Simulation summary

WMo2STeSe4 (Cm) by r2SCAN+rVV10 -> hole mass (harmonic mean over directions) 0.943 m_e, energy of mixing from WMo2SSe5 and WMo2STe5 in the Cm structure 7.825 meV/atom
trigonal InSiO3 (P-31m) by r2SCAN+D4 -> hole mass (harmonic mean over directions) 0.582 m_e
Na2HgSnSe4 (I-4) by DFT-PBEsol -> hole mass (harmonic mean over directions) 0.447 m_e, shear modulus (Hill average) 5.90 GPa, Young's modulus (Hill average) 16.37 GPa, elastic constant C11 41.47 GPa, elastic constant C12 24.77 GPa
triclinic Al4Rb3KAs4O2 (P1) by PBEsol+D3(BJ) (remark: doubtful) -> hole mass (harmonic mean over directions) 0.414 m_e